Eu-substituted polar orthorhombic ZrO₂ with Eu on 12.5% of cation sites and 3.12% of the O sites vacant to compensate it, stress-free, one Zr₂₈Eu₄O₆₂ SQS, monodomain, 1 = long axis, 3 = polarization direction with fluorite as the nonpolar reference
functional: LDA
remark: not checked against measurements; a more distorted form of the stress-free polar phase is lower
elastic stiffness constant C44: 63 GPa
elastic stiffness constant C55: 63 GPa
elastic stiffness constant C66: 94 GPa

Ca,Nb-codoped polar orthorhombic ZrO₂ (Pca2₁) with 6.25% Ca and 12.5% Nb on the cation sites, stress-free, one Zr₂₆Nb₄Ca₂O₆₄ SQS, monodomain, 1 = long axis, 3 = polarization direction with fluorite as the nonpolar reference
functional: r2SCAN+rVV10
remark: not checked against measurements
elastic stiffness constant C44: 78 GPa
elastic stiffness constant C55: 76 GPa
elastic stiffness constant C66: 112 GPa

polar orthorhombic (Pca21) Hf0.5Zr0.5O2 with Ge on 3.12% of the cation sites and Ce on 3.12% of the cation sites, stress-free, one quasi-random Hf15Zr15GeCeO64 cell, single domain, axis 1 the long one and 3 along the polarization as counted from fluorite
functional: HSE
remark: not checked against measurements
elastic stiffness constant C44: 87 GPa
elastic stiffness constant C55: 74 GPa
elastic stiffness constant C66: 114 GPa